Formula, Case, Functional, Remark, Result
Ga₂O₃ in the amorphous state, "O atom (bonded to 3 Ga; 2.40 Å from the defect) at an O vacancy holding two H (charge 0; as two H on metals; the missing O was bonded to 3 Ga; nearest metals Ga at 1.6 Å, Ga at 2.0 Å, Ga at 2.1 Å, Ga at 3.0 Å and Ga at 3.6 Å)", r2SCAN, not checked against measurements; a learned potential made the glass; with the core hole its sign may differ, initial-state ΔBE(O 1s) vs. the O mean in the defect-free film 0.10 eV; initial-state oxygen 1s core-electron binding energy minus that of the same atom without the defect -0.26 eV
a-In-Ga-O (cation ratio In:Ga = 1:2), "O atom (bonded to 2 In and 1 Ga; 3.82 Å from the defect) at an O vacancy holding two H (charge 0; as two H on metals; the missing O was bonded to 2 Ga; nearest metals Ga at 1.7 Å, Ga at 1.9 Å, Ga at 2.6 Å, In at 3.4 Å and In at 3.5 Å)", r2SCAN, not checked against measurements; a learned potential made the glass; includes a lasting rearrangement of the glass; with the core hole its sign may differ, initial-state ΔBE(O 1s) vs. the O mean in the defect-free film -0.25 eV; initial-state oxygen 1s core-electron binding energy minus that of the same atom without the defect -0.08 eV
a-In-Zn-O (cation ratio In:Zn = 2:1), "O atom (bonded to 3 In and 1 Zn; 2.58 Å from the defect) at interstitial H (charge -1; as a hydroxyl; nearest metals Zn at 2.5 Å, Zn at 2.6 Å, In at 2.7 Å, In at 2.8 Å and In at 2.9 Å)", r2SCAN, "not checked against measurements; a learned potential made the glass; metals trap two of the electrons, and in HSE06 such forms are almost never as stable as charge +1; includes a lasting rearrangement of the glass; without the cell's charged background, about 0.2 eV higher per unit of positive charge; with the core hole its sign may differ", initial-state ΔBE(O 1s) vs. the O mean in the defect-free film -0.62 eV; initial-state oxygen 1s core-electron binding energy minus that of the same atom without the defect -0.23 eV
a-In-Ga-O (cation ratio In:Ga = 1:5), "O atom (bonded to 1 In and 2 Ga; 3.75 Å from the defect) at interstitial H (charge +1; as a hydroxyl; nearest metals Ga at 2.3 Å, Ga at 2.5 Å, Ga at 2.5 Å, Ga at 2.7 Å and Ga at 3.2 Å)", r2SCAN, "not checked against measurements; a learned potential made the glass; without the cell's charged background, about 0.2 eV higher per unit of positive charge; with the core hole its sign may differ", initial-state ΔBE(O 1s) vs. the O mean in the defect-free film 0.62 eV; initial-state oxygen 1s core-electron binding energy minus that of the same atom without the defect 0.30 eV
amorphous In-Ga-Zn-O (In:Ga:Zn = 3:2:1), "O atom (bonded to 2 In and 1 Ga; 3.55 Å from the defect) at an O vacancy (charge +2; the missing O was bonded to 2 In, 1 Ga and 1 Zn; nearest metals In at 2.4 Å, In at 2.5 Å, Ga at 2.6 Å, Zn at 2.9 Å and Zn at 3.0 Å)", r2SCAN, "not checked against measurements; a learned potential made the glass; without the cell's charged background, about 0.2 eV higher per unit of positive charge; with the core hole its sign may differ", initial-state ΔBE(O 1s) vs. the O mean in the defect-free film 0.16 eV; initial-state oxygen 1s core-electron binding energy minus that of the same atom without the defect 0.06 eV
amorphous In-Ga-Zn-O (In:Ga:Zn = 2:1:3), "O atom (bonded to 2 In and 3 Zn; to 1 In and 3 Zn without the defect; 3.71 Å from the defect) at an O vacancy holding one H (charge -1; as H on metal; the missing O was bonded to 1 Ga and 3 Zn; nearest metals Ga at 1.8 Å, Zn at 1.9 Å, Zn at 2.5 Å, Zn at 2.9 Å and Zn at 3.3 Å)", r2SCAN, "not checked against measurements; a learned potential made the glass; it may ionize in a larger cell; metals trap two of the electrons, and in HSE06 such forms are almost never as stable as charge +1; without the cell's charged background, about 0.2 eV higher per unit of positive charge; with the core hole its sign may differ", initial-state ΔBE(O 1s) vs. the O mean in the defect-free film -0.30 eV; initial-state oxygen 1s core-electron binding energy minus that of the same atom without the defect 0.10 eV
a-In-Ga-O (cation ratio In:Ga = 1:1), "O atom (neighbours Ga at 1.82 Å (which has 4 O), Ga at 1.86 Å (5 O), In at 2.09 Å (5 O)), defect-free, quenched sample 6", r2SCAN, not checked against measurements; a learned potential made the glass, initial-state ΔBE(O 1s) vs. the O mean in the defect-free film 0.23 eV
a-In-Ga-O (cation ratio In:Ga = 3:1), "O atom (bonded to 3 In and 1 Ga; 3.48 Å from the defect) at an O vacancy (charge 0; the missing O was bonded to 3 In; nearest metals In at 1.6 Å, In at 1.8 Å, In at 2.3 Å, Ga at 3.6 Å and In at 3.8 Å)", r2SCAN, not checked against measurements; a learned potential made the glass; with the core hole its sign may differ, initial-state ΔBE(O 1s) vs. the O mean in the defect-free film 0.21 eV; initial-state oxygen 1s core-electron binding energy minus that of the same atom without the defect -0.01 eV
a-Ga-Zn-O (cation ratio Ga:Zn = 2:1), "O atom (bonded to 1 Ga and 3 Zn; 3.07 Å from the defect) at an O vacancy holding two H (charge +2; as one H on metal and a hydroxyl; the missing O was bonded to 2 Ga and 2 Zn; nearest metals Ga at 1.7 Å, Ga at 2.3 Å, Zn at 2.4 Å, Zn at 2.5 Å and Ga at 3.5 Å)", r2SCAN, "not checked against measurements; a learned potential made the glass; without the cell's charged background, about 0.2 eV higher per unit of positive charge; with the core hole its sign may differ", initial-state ΔBE(O 1s) vs. the O mean in the defect-free film 0.28 eV; initial-state oxygen 1s core-electron binding energy minus that of the same atom without the defect 0.15 eV
amorphous Ga-Zn oxide (Ga:Zn = 5:1), "O atom (of a hydroxyl; neighbours Ga at 1.90 Å (which has 4 O), Ga at 1.91 Å (4 O); H at 0.973 Å; 0.97 Å from the defect) at an O vacancy holding two H (charge +2; as one H on metal and a hydroxyl; the missing O was bonded to 2 Ga and 1 Zn; nearest metals Ga at 1.8 Å, Ga at 2.1 Å, Zn at 2.5 Å, Ga at 2.9 Å and Ga at 3.1 Å)", r2SCAN, "not checked against measurements; a learned potential made the glass; without the cell's charged background, about 0.2 eV higher per unit of positive charge; with the core hole its sign may differ", initial-state ΔBE(O 1s) vs. the O mean in the defect-free film 1.37 eV; initial-state oxygen 1s core-electron binding energy minus that of the same atom without the defect 1.38 eV
amorphous In-Ga-Zn-O (In:Ga:Zn = 10:1:1), "O atom (bonded to 4 In; 2.92 Å from the defect) at an O vacancy (charge +2; the missing O was bonded to 4 In; nearest metals In at 2.2 Å, In at 2.4 Å, In at 2.7 Å, In at 2.8 Å and In at 3.5 Å)", r2SCAN, "not checked against measurements; a learned potential made the glass; without the cell's charged background, about 0.2 eV higher per unit of positive charge; with the core hole its sign may differ", initial-state ΔBE(O 1s) vs. the O mean in the defect-free film 0.39 eV; initial-state oxygen 1s core-electron binding energy minus that of the same atom without the defect 0.38 eV
amorphous InGaZnO4 of low density (4.75 g/cm³), "O atom (bonded to 1 In, 1 Ga and 1 Zn; 2.71 Å from the defect) at an O vacancy holding one H (charge -1; as H on metal; the missing O was bonded to 2 In, 1 Ga and 1 Zn; nearest metals In at 1.7 Å, Ga at 2.0 Å, In at 2.4 Å, Zn at 2.7 Å and Zn at 3.4 Å)", r2SCAN, "not checked against measurements; a learned potential made the glass; it may ionize in a larger cell; metals trap two of the electrons, and in HSE06 such forms are almost never as stable as charge +1; without the cell's charged background, about 0.2 eV higher per unit of positive charge; with the core hole its sign may differ", initial-state ΔBE(O 1s) vs. the O mean in the defect-free film -0.37 eV; initial-state oxygen 1s core-electron binding energy minus that of the same atom without the defect -0.01 eV
amorphous In-Ga-Zn oxide (In:Ga:Zn = 4:1:1), "O atom (bonded to 3 In; 3.23 Å from the defect) at an O vacancy (charge 0; the missing O was bonded to 4 In; nearest metals In at 1.8 Å, In at 2.0 Å, In at 2.4 Å, In at 2.7 Å and In at 3.6 Å)", r2SCAN, not checked against measurements; a learned potential made the glass; it may ionize in a larger cell; with the core hole its sign may differ, initial-state ΔBE(O 1s) vs. the O mean in the defect-free film 0.06 eV; initial-state oxygen 1s core-electron binding energy minus that of the same atom without the defect -0.01 eV
a-Ga-Zn-O (cation ratio Ga:Zn = 1:1), "O atom (bonded to 1 Ga and 3 Zn; 3.82 Å from the defect) at an O vacancy holding one H (charge -1; as H on metal; the missing O was bonded to 2 Ga and 1 Zn; nearest metals Zn at 1.7 Å, Ga at 1.7 Å, Ga at 2.1 Å, Zn at 3.4 Å and Ga at 3.5 Å)", r2SCAN, "not checked against measurements; a learned potential made the glass; metals trap two of the electrons; without the cell's charged background, about 0.2 eV higher per unit of positive charge; with the core hole its sign may differ", initial-state ΔBE(O 1s) vs. the O mean in the defect-free film 0.47 eV; initial-state oxygen 1s core-electron binding energy minus that of the same atom without the defect 0.14 eV
a-In-Zn-O (cation ratio In:Zn = 5:1), "O atom (bonded to 3 In; 3.44 Å from the defect) at an O vacancy (charge 0; the missing O was bonded to 3 In; nearest metals In at 2.3 Å, In at 2.3 Å, In at 2.4 Å, In at 2.8 Å and In at 3.2 Å)", r2SCAN, not checked against measurements; a learned potential made the glass; with the core hole its sign may differ, initial-state ΔBE(O 1s) vs. the O mean in the defect-free film 0.39 eV; initial-state oxygen 1s core-electron binding energy minus that of the same atom without the defect -0.01 eV
amorphous In-Ga-Zn oxide (In:Ga:Zn = 2:3:1), "O atom (bonded to 1 In and 2 Ga; 2.73 Å from the defect) (the lower in shift of 2 such) at an O vacancy holding two H (charge +2; as one H on metal and a hydroxyl; the missing O was bonded to 1 In, 2 Ga and 1 Zn; nearest metals Ga at 1.8 Å, Ga at 2.3 Å, In at 2.4 Å, Zn at 2.8 Å and Ga at 3.4 Å)", r2SCAN, "not checked against measurements; a learned potential made the glass; without the cell's charged background, about 0.2 eV higher per unit of positive charge; with the core hole its sign may differ", initial-state ΔBE(O 1s) vs. the O mean in the defect-free film -0.44 eV; initial-state oxygen 1s core-electron binding energy minus that of the same atom without the defect 0.10 eV
amorphous Ga-Zn oxide (Ga:Zn = 1:2), "O atom (bonded to 1 Ga and 2 Zn; 3.10 Å from the defect) at interstitial H (charge -1; as H on metal; nearest metals Zn at 1.6 Å, Zn at 1.7 Å, Ga at 2.5 Å, Zn at 2.9 Å and Zn at 2.9 Å)", r2SCAN, "not checked against measurements; a learned potential made the glass; usually not the lowest form at this charge; includes a lasting rearrangement of the glass; without the cell's charged background, about 0.2 eV higher per unit of positive charge; with the core hole its sign may differ", initial-state ΔBE(O 1s) vs. the O mean in the defect-free film -0.61 eV; initial-state oxygen 1s core-electron binding energy minus that of the same atom without the defect 0.07 eV
amorphous Ga-Zn oxide (Ga:Zn = 1:5), "O atom (bonded to 2 Ga and 2 Zn; to 2 Ga and 1 Zn without the defect; 2.41 Å from the defect) at an O vacancy (charge +2; the missing O was bonded to 1 Ga and 3 Zn; nearest metals Ga at 2.0 Å, Zn at 2.1 Å, Zn at 2.6 Å, Zn at 2.7 Å and Ga at 3.2 Å)", r2SCAN, "not checked against measurements; a learned potential made the glass; without the cell's charged background, about 0.2 eV higher per unit of positive charge; with the core hole its sign may differ", initial-state ΔBE(O 1s) vs. the O mean in the defect-free film 0.14 eV; initial-state oxygen 1s core-electron binding energy minus that of the same atom without the defect 0.23 eV
amorphous In-Zn oxide (In:Zn = 1:5), "O atom (bonded to 4 Zn; 3.31 Å from the defect) at an O vacancy (charge 0; the missing O was bonded to 1 In and 3 Zn; nearest metals Zn at 1.5 Å, Zn at 2.0 Å, Zn at 2.4 Å, In at 2.5 Å and Zn at 3.1 Å)", r2SCAN, not checked against measurements; a learned potential made the glass; with the core hole its sign may differ, initial-state ΔBE(O 1s) vs. the O mean in the defect-free film -0.31 eV; initial-state oxygen 1s core-electron binding energy minus that of the same atom without the defect 0.08 eV
amorphous In-Ga oxide (In:Ga = 2:1), "O atom (bonded to 3 In and 1 Ga; 3.24 Å from the defect) at an O vacancy (charge +2; the missing O was bonded to 2 In and 2 Ga; nearest metals In at 2.1 Å, Ga at 2.2 Å, In at 2.2 Å, Ga at 2.5 Å and Ga at 3.7 Å)", r2SCAN, "not checked against measurements; a learned potential made the glass; without the cell's charged background, about 0.2 eV higher per unit of positive charge; with the core hole its sign may differ", initial-state ΔBE(O 1s) vs. the O mean in the defect-free film 0.83 eV; initial-state oxygen 1s core-electron binding energy minus that of the same atom without the defect 0.31 eV
amorphous In-Ga-Zn oxide (In:Ga:Zn = 1:4:1), "O atom (bonded to 2 In and 1 Ga; to 2 In and 2 Ga without the defect; 2.94 Å from the defect) at an O vacancy holding one H (charge +1; as H on metal; the missing O was bonded to 1 In, 2 Ga and 1 Zn; nearest metals Ga at 1.8 Å, In at 2.3 Å, Ga at 2.8 Å, Zn at 2.9 Å and Zn at 3.2 Å)", r2SCAN, "not checked against measurements; a learned potential made the glass; without the cell's charged background, about 0.2 eV higher per unit of positive charge; with the core hole its sign may differ", initial-state ΔBE(O 1s) vs. the O mean in the defect-free film -0.31 eV; initial-state oxygen 1s core-electron binding energy minus that of the same atom without the defect -0.38 eV
amorphous In-Ga-Zn-O (In:Ga:Zn = 1:1:2), "O atom (neighbours Ga at 1.90 Å (which has 4 O), Ga at 1.90 Å (4 O), Ga at 2.04 Å (4 O); 2.67 Å from the defect) at an O vacancy with one H 3.1 Å away (charge -1; as H on metal; the missing O was bonded to 2 Ga and 1 Zn; the metals nearest to the vacant site are In at 1.8 Å, Zn at 2.1 Å, Ga at 2.7 Å, In at 3.0 Å and Ga at 3.1 Å)", r2SCAN, "not checked against measurements; a learned potential made the glass; it may ionize in a larger cell; metals trap two of the electrons, and in HSE06 such forms are almost never as stable as charge +1; without the cell's charged background, about 0.2 eV higher per unit of positive charge; with the core hole its sign may differ", initial-state ΔBE(O 1s) vs. the O mean in the defect-free film 0.22 eV; initial-state oxygen 1s core-electron binding energy minus that of the same atom without the defect 0.94 eV
amorphous In-Ga-Zn oxide (In:Ga:Zn = 2:1:1), "O atom (bonded to 2 In, 1 Ga and 1 Zn; 3.45 Å from the defect) at an O vacancy with one H 2.6 Å away (charge -1; as H on metal; the missing O was bonded to 2 In and 2 Zn; the metals nearest to the vacant site are Zn at 1.6 Å, In at 1.9 Å, In at 2.1 Å, Zn at 2.5 Å and Zn at 3.5 Å)", r2SCAN, "not checked against measurements; a learned potential made the glass; metals trap two of the electrons, and in HSE06 such forms are almost never as stable as charge +1; without the cell's charged background, about 0.2 eV higher per unit of positive charge; with the core hole its sign may differ", initial-state ΔBE(O 1s) vs. the O mean in the defect-free film 0.62 eV; initial-state oxygen 1s core-electron binding energy minus that of the same atom without the defect -0.15 eV
amorphous In-Ga-Zn-O (In:Ga:Zn = 4:2:3), "O atom (bonded to 2 In and 1 Ga; 2.53 Å from the defect) at an O vacancy with one H 2.7 Å away (charge -1; as H on metal; the missing O was bonded to 1 In, 1 Ga and 1 Zn; the metals nearest to the vacant site are Zn at 1.8 Å, In at 1.8 Å, In at 2.8 Å, In at 2.9 Å and Ga at 3.1 Å)", r2SCAN, "not checked against measurements; a learned potential made the glass; metals trap two of the electrons, and in HSE06 such forms are almost never as stable as charge +1; without the cell's charged background, about 0.2 eV higher per unit of positive charge; with the core hole its sign may differ", initial-state ΔBE(O 1s) vs. the O mean in the defect-free film -0.34 eV; initial-state oxygen 1s core-electron binding energy minus that of the same atom without the defect -0.13 eV